Computed values

Q: What does r2SCAN give for HfNb<sub>5</sub>Pd<sub>2</sub> intermetallic (Immm)?
A: The formation energy is -0.12 eV per atom.